Computed values

a-InGaO (In:Ga = 2:1), In atom (bonded to 6 O; 1.81 Å from the defect) at an O vacancy (charge +2; the missing O was bonded to 2 In and 2 Ga; nearest metals In at 1.8 Å, Ga at 2.1 Å, In at 2.2 Å, Ga at 2.6 Å and Ga at 3.4 Å) by DFT-r2SCAN (remark: such values missed their lab check, which had only other elements; a learned potential made the glass; includes a lasting rearrangement of the glass) -> ¹¹⁵In NMR quadrupolar coupling parameter C_Q 157 MHz, electric field gradient asymmetry parameter 0.26
a-InZnO (In:Zn = 2:1), In atom (bonded to 6 O at 2.08 to 2.35 Å), defect-free, quenched sample 8 by r2SCAN with semicore states (remark: such values missed their lab check, which had only other elements; a learned potential made the glass) -> ¹¹⁵In NMR quadrupolar coupling parameter C_Q -86 MHz
In2O3 (amorphous), In atom (bonded to 5 O; 3.35 Å from the defect) at an O vacancy (charge +2; the missing O was bonded to 3 In; nearest metals In at 2.1 Å, In at 2.2 Å, In at 2.4 Å, In at 2.8 Å and In at 3.3 Å) by DFT-r2SCAN (remark: such values missed their lab check, which had only other elements; a learned potential made the glass) -> ¹¹⁵In NMR quadrupolar coupling parameter C_Q 150 MHz, electric field gradient asymmetry parameter 0.57
amorphous In-Ga-Zn-O (In:Ga:Zn = 10:1:1), In atom (bonded to 5 O; 3.40 Å from the defect) at an O vacancy with one H 2.6 Å away (charge -1; as H on metal; the missing O was bonded to 3 In; the metals nearest to the vacant site are In at 1.9 Å, In at 2.2 Å, In at 2.3 Å, In at 2.9 Å and Zn at 3.2 Å) by HSE06 on r2SCAN geometries (remark: such values missed their lab check, which had only other elements; a learned potential made the glass; it may ionize in a larger cell; metals trap two of the electrons, and in HSE06 such forms are almost never as stable as charge +1) -> ¹¹⁵In NMR quadrupolar coupling parameter C_Q 188 MHz
a-InGaO (In:Ga = 3:1), In atom (bonded to 5 O and 1 H; to 5 O without the defect; 2.38 Å from the defect) at two interstitial H from a split H2 (charge 0; as one H on metal and a hydroxyl; the metals nearest to either H are In at 1.9 Å, In at 2.4 Å, Ga at 2.4 Å, In at 2.5 Å and In at 2.9 Å) by HSE06 on r2SCAN geometries (remark: such values missed their lab check, which had only other elements; a learned potential made the glass) -> ¹¹⁵In NMR quadrupolar coupling parameter C_Q 264 MHz
a-InZnO (In:Zn = 1:2), In atom (bonded to 6 O; to 5 O without the defect; 2.88 Å from the defect) at interstitial H (charge +1; as a hydroxyl; nearest metals Zn at 2.5 Å, Zn at 2.5 Å, Zn at 2.7 Å, Zn at 2.7 Å and In at 2.8 Å) by DFT-r2SCAN (remark: such values missed their lab check, which had only other elements; a learned potential made the glass) -> ¹¹⁵In NMR quadrupolar coupling parameter C_Q 262 MHz, electric field gradient asymmetry parameter 0.52
a-InZnO (In:Zn = 5:1), In atom (neighbours O at 2.09, 2.13, 2.18, 2.18 and 2.18 Å; H at 1.87 Å; nearest metal In at 3.13 Å; 1.87 Å from the defect) at an O vacancy with one H 3.7 Å away (charge -1; as H on metal; the missing O was bonded to 3 In; the metals nearest to the vacant site are In at 1.9 Å, In at 2.0 Å, In at 2.4 Å, In at 2.7 Å and Zn at 4.0 Å) by DFT-r2SCAN (remark: such values missed their lab check, which had only other elements; a learned potential made the glass; the structure isn't a minimum in HSE06; it may ionize in a larger cell; metals trap two of the electrons, and in HSE06 such forms are almost never as stable as charge +1) -> ¹¹⁵In NMR quadrupolar coupling parameter C_Q 152 MHz, electric field gradient asymmetry parameter 0.78
amorphous In-Ga-Zn oxide (In:Ga:Zn = 3:1:1), In atom (bonded to 5 O; 3.37 Å from the defect) at an O vacancy (charge +2; the missing O was bonded to 2 In and 1 Ga; nearest metals Ga at 1.7 Å, In at 2.1 Å, In at 2.3 Å, In at 3.2 Å and Ga at 3.3 Å) by HSE06 on r2SCAN geometries (remark: such values missed their lab check, which had only other elements; a learned potential made the glass) -> ¹¹⁵In NMR quadrupolar coupling parameter C_Q -191 MHz